DFT results

Task: estimate the LDA result for a two-dimensional (2D) nanosheet of HfTaSe4 (under an in-plane biaxial strain of +1%).
Answer: computed E_gap 0.0 eV

Q: What does LDA (VWN) give for Mo2N [R-3m, no. 166]?
A: The computed E_gap is 0.0 eV.
Experiment gives Mo2N (phase not stated) a band gap of 0 eV (a metal, no gap).

Task: estimate the r2SCAN result for LaYO3 [P3m1, no. 156].
Answer: computed E_gap 4.5 eV

Q: What does LDA give for Mg2SnSiO6 [R3, no. 146] (+1.5% uniaxial strain parallel to [0001])?
A: The computed E_gap is 3.5 eV.

Q: What does HSE06@PBE give for ZrSiO4 [P-3m1, no. 164]?
A: The computed E_gap is 5.5 eV.
In experiments on ZrSiO4 (amorphous), the band gap is 6.0 eV.

Q: What does HSE06@PBE give for SnSi3O8 [P2/m, no. 10] (+0.75% uniaxial strain parallel to [001])?
A: The computed E_gap is 5.0 eV.

Task: estimate the r2SCAN result for BaCd2S3 [Cmmm, no. 65] (under 4 GPa).
Answer: computed E_gap 0.0 eV

Q: What does HSE06@PBE give for LiAgF2 [I-42d, no. 122]?
A: The computed E_gap is 3.2 eV.